When the band of the antisymmetric C-H stretch of CH3 bonded to N (the higher in wavenumber of 2 such; 5 modes per cell) at the reacting site before the step O-Mo(NMe2)3* → O-MoH(NMe2)2* + MeN=CH2 (earlier: Mo(NMe2)4 binds at O-H and loses NMe2 as HNMe2) on α-cristobalite SiO2(101) with 4.9 single silanols per nm² (1.6 nm² cell) is calculated with DFT-PBEsol (remark: not checked against measurements), the out-of-plane IR intensity per cell is 1.6 km/mol.

When the band of the rock of NH2 bonded to Hf and Si (mixed with the twist of NH2 bonded to Hf and Si; one mode per cell) at the reacting site before the step N-H* + N-HfCl3* → (N)2HfCl2* + HCl (earlier: HfCl4 binds at N-H and loses Cl as HCl) on (0001) surface of β-Si3N4 bearing 6.0 NH2 and 6.0 NH per square nanometer (1.5 nm² cell) is calculated with rev-vdW-DF2 (remark: not checked against measurements), the out-of-plane IR intensity per cell is 0.0 km/mol.

When the band of the symmetric Si-Cl stretch of Cl bonded to Si (mixed with the Ge-Si stretch of Si bonded to three Cl and Ge; one mode per cell) at the reacting site after the step SiHCl3(g) → SiCl3* + H* (at the two atoms of one dimer (bare Ge and bare Ge)) on clean (2 × 1) Si(001) surface (2.4 nm² cell) is calculated with DFT-PBEsol (remark: not checked against measurements; the product may have lower forms), the out-of-plane IR intensity per cell is 33 km/mol.